| Compound | Space group | Case | Theory | Remark | Result |
|---|---|---|---|---|---|
| am-Ga2O3 | - | O atom (bonded to 3 Ga; 3.12 Å from the defect) at interstitial H (charge +1; as a hydroxyl; nearest metals Ga at 2.3 Å, Ga at 2.3 Å, Ga at 2.5 Å, Ga at 2.5 Å and Ga at 3.1 Å) | r²SCAN | such values missed their lab check; a learned potential made the glass | quadrupole coupling C_Q of ¹⁷O 4.25 MHz; field-gradient asymmetry η 0.72 |
| CaF2 | Fm-3m | Y on Ca's site next to a vacancy of Ca, in its lowest form at each charge | r²SCAN | not checked against measurements | lowest principal value of the elastic dipole (positive if it expands the crystal) (charge -1, Fermi level at the valence band top) 5.4 eV; middle principal value of the elastic dipole (positive if it expands the crystal) (charge -1, Fermi level at the valence band top) 5.5 eV; highest principal value of the elastic dipole (positive if it expands the crystal) (charge -1, Fermi level at the valence band top) 5.9 eV |
| bare NiSi(010), in the setting Pnma, whose b is the shortest axis | - | Cl atom (bonded to P, and to Ni of the surface; one of 2 alike) of intact adsorbed PCl3, coverage 0.89 per nm² | r2SCAN ΔSCF on r2SCAN+rVV10 geometries | not checked against measurements; the thin slab distorts; the surface is metastable, as it has a lower form; at best metastable, as a reacted form is lower | core-level Cl 2p3/2 binding-energy shift (relative to Cl bonded to P in gaseous PCl3, after adding the adsorbate-free surface's work function) -3.32 eV; initial-state part of the Cl 2p3/2 shift (relative to Cl bonded to P in gaseous PCl3, after adding the adsorbate-free surface's work function) -0.50 eV; final-state (screening) part of the Cl 2p3/2 shift (relative to Cl bonded to P in gaseous PCl3, after adding the adsorbate-free surface's work function) -2.82 eV |
| hydroxylated m-HfO2(-111) (2.3 terminal OH nm⁻², 2.3 bridging OH nm⁻²) | - | reaction O-H* + Mn(iPr-amd)2 → O-Mn(iPr-amd)* + HiPr-amd (first ligand exchange; iPr-amd = N,N'-diisopropylacetamidinato), in-plane supercell area 1.31 nm² | r2SCAN+rVV10 | crowded by its periodic images | H-N distance at the transition state (a bond that the reaction forms) 1.34 Å; Mn-O distance at the transition state (a bond that the reaction forms) 2.08 Å; O-H distance at the transition state (a bond that the reaction breaks) 1.17 Å; Mn-N distance at the transition state (a bond that the reaction breaks, shorter of two) 2.12 Å; Mn-N distance at the transition state (a bond that the reaction breaks, longer of two) 2.75 Å; lower bound on the transition state's imaginary frequency 712 cm-1 |